crystal, space group, theory, log moment slope with log volume, hydrostatic bulk modulus [GPa]
Sc2Fe3Ge, P63/mmc, DFT-r2SCAN, 0.98, 120